| Formula | Symmetry | System | Theory | Atomic volume [A^3/atom] |
|---|---|---|---|---|
| YZrB4 | P6/mmm | 1 + 1 superlattice | r²SCAN+rVV10 | 11.1 |